Calculated properties

* substrate-free HfO2 film 6 cation layers thick, cut parallel to the (111) plane of the monoclinic P21/c crystal, bare, doped with 2 Y for Hf and 1 O vacancy per 49 Å² cell, dopants in the second cation layer: one-shot HSE06 on r2SCAN+rVV10 orbitals and geometries (remark: the same calculation in r2SCAN+rVV10 missed its lab check) yttrium segregation energy with respect to the slab center (negative values favor segregation) -0.602 eV per Y